Computed values

When the monoclinic NaLiSi2O5·2H2O (100) surface (C2/c, no. 15) is calculated with r2SCAN meta-GGA, the surface formation energy is 0.57 J/m². When Sr2VCl6 (P21/c) is calculated with r²SCAN+U, the MFP above which phonons contribute half of κ_L at 300 K from the Boltzmann transport equation with r²SCAN+U is 15.6 nm and the four-phonon contribution to the total scattering rate of heat-carrying phonons at 300 K (BTE, r2SCAN+U) is 9.7 %. We ran r²SCANh on tetragonal strontium zirconium oxide Sr3Zr2O7 (I4/mmm, no. 139) and found that its calculated direct band gap is 4.86 eV, its calculated E_g^SOC is 4.64 eV, its crystal density is 5.19 g/cc and its energy above the lowest-energy combination of other phases is 36 meV per atom. When monoclinic GeLi2MgO4 (Pc, no. 7) is calculated with r2SCAN meta-GGA, the volume per atom is 10.8 Å³/atom. When SnTe2 (I-42d) is calculated with HSE06+D3, the E_f is -0.11 eV/atom. When orthorhombic RuScSi (spin-orbit: if heavy) is calculated with r2SCAN meta-GGA, the r2SCAN logarithmically averaged phonon energy ħω_log, with the spin-orbit coupling correction if any is 19.8 meV, the London magnetic penetration depth of the defect-free crystal (r2SCAN plus any SOC correction) is 77 nm, the clean-limit coherence length (r2SCAN, with any SOC correction) is 52 nm, the relative spread of the superconducting gap over the Fermi surface (r2SCAN, with any SOC correction) is 24 % and the λ × mean-squared phonon energy from r2SCAN (SOC correction included, if any) is 391 meV². When In2Ga4O9 (P-3c1) is calculated with r²SCAN+rVV10, the phonon mean-free-path at a normalised accumulated thermal conductivity of 0.5 at 300 K (Peierls–Boltzmann equation, r²SCAN) is 48.4 nm and the four-phonon (4ph) share of scattering among the phonons responsible for heat transport at 300 K from the Peierls–Boltzmann equation in r2SCAN is 5.3 %. We ran r²SCAN, Reuss's bound at 300 K on monoclinic vanadium telluride V3Te4 (C2/m, no. 12) and found that its Reuss bulk modulus K_R at 300 K (r2SCAN) is 53.5 GPa. We ran r²SCAN+rVV10 on CaAg2S2 (P41212) and found that its volume per atom is 20.3 Å³/atom. When a (112)-oriented surface of orthorhombic CoAl6 intermetallic (Cmcm, no. 63) (spin-unpolarized) is calculated with r2SCAN meta-GGA, the surface formation energy is 1.02 J/m². When rhombohedral SSb2Te2 (R-3m, no. 166) is calculated with strained cells' stresses (r²SCAN+D4), the P-wave modulus M as provided to AMSET is 53 GPa. We ran DFT (PBEsol) on monoclinic scandium sulfide Sc5S6 (C2/m, no. 12) and found that its bulk modulus B_0 is 89 GPa. When monoclinic CdCu2S2Se2Si (C2, no. 5) is calculated with r2SCAN meta-GGA, the bulk modulus B_0 is 74 GPa. We ran Boltzmann equation in r²SCAN+rVV10 on InGaS3 (Cmc21) and found that its off-diagonal share of the lattice thermal conductivity at 300 K from r2SCAN Boltzmann transport is 2.00 %, its ratio of largest to smallest principal lattice thermal conductivity at 300 K from the phonon Boltzmann equation at the r²SCAN level is 5.75, its lattice thermal conductivity along the least conductive direction at 300 K (BTE, r2SCAN) is 1.43 W m-1 K-1, its mean phonon Γ/ω at 300 K (r2SCAN BTE) is 2.00 % and its average lattice thermal conductivity at 300 K (r2SCAN+rVV10) is 5.59 W m-1 K-1. We ran r²SCAN+rVV10 on orthorhombic Cd2HgSeTe2 (Cmc21, no. 36) and found that its E_f is -0.43 eV/atom. We ran r2SCAN meta-GGA on hexagonal titanium iron arsenide TiFeAs (P-62m, no. 189) and found that its current spin polarization P (majority minus minority) is 0.00 %, its lowest intraband plasma frequency over all polarization directions is 1.23 eV, its max. eigenvalue of the ω_p tensor is 2.41 eV, its ρλ figure of merit is 32.1 10⁻¹⁶ Ω m², its best-axis ρλ product is 17.5 10⁻¹⁶ Ω m² and its worst-axis ρλ product is 55.0 10⁻¹⁶ Ω m².